First-principles data

| Crystal | Symmetry | Method | Remark | Result |
|---|---|---|---|---|
| NaSr2InBr6 | R3 | r2SCAN+D3(BJ)-ATM | - | ε∞ (isotropic average) 3.123; static refractive index n(0) averaged over directions 1.767; birefringence Δn (ne − no) -0.027 |
| LuAlSi2O7 | C2 | HSE06+BSE | doubtful | electron–hole binding energy of the lowest direct excitonic state 1.460 eV; refractive index at 589 nm including excitonic effects 1.849 |